Simulation summary

Calculations on the Ge–vacancy pair (Ge_C–Va_C) in cubic C in Fd-3m (overall spin moment 1 μB when the defect charge is +1, 2 μB when it is 0) with HISS (remark: such barriers missed their lab check, and real ones can be far lower) yield a Marcus barrier for valence-band hole capture by the 0 charge state of 0.31 eV.
With r2SCAN, we obtain for Au on Ga's site in zinc-blende GaP in F-43m (net spin 2 μB at charge 0 and 1 μB at charge -1) (remark: the spin is unsure; such barriers missed their lab check, and real ones can be far lower) a Marcus barrier for valence-band hole capture by the -1 charge state of 0.22 eV.
Calculations on the C–H complex (C_O–H_i) in baddeleyite-type HfO2 (on O bonded to 3 Hf at 2.08 Å on average, magnetization 0 μB per cell at charge +3 and 1 μB per cell at charge +2, not the lowest-energy form at charge +3) with DD-r²SCAN (remark: it has rearranged away from the named sites; one charge is never the lowest (negative U); the carrier changes its orbital on the way; one vibration describes it poorly; the host also self-traps holes; from an extrapolated curve; such barriers missed their lab check, and real ones can be far lower) yield a Marcus barrier for valence-band hole capture by the +2 charge state of 0.02 eV.
With r2SCAN, we obtain for Ta in an interstitial position in Si (overall spin moment 3 μB when the defect charge is +2, 2 μB when it is +1) (remark: the spin is unsure; such barriers missed their lab check, and real ones can be far lower) a Marcus electron-capture barrier, q = +2 of 1.69 eV, a classical barrier for hole capture at charge state +1 (configuration-coordinate diagram) of 0.00 eV and a Marcus barrier for valence-band hole capture by the +1 charge state of 0.00 eV.